Calculated properties

ZrTi7N4 (Cm, no. 8)
functional: DFT (LDA)
remark: doubtful: it includes the strain energy of another functional's geometry
formation energy: -1.60 eV per atom

HfTiC2 (Pmmn, no. 59)
functional: DFT-PBE
formation energy: -0.88 eV per atom